## stibnite Sb2S3 (Pnma), interstitial Ar
r2SCAN+rVV10 results
d_min(Ar–S), q = 0: 2.92 Å
d_min(Ar–S), q = -2: 2.95 Å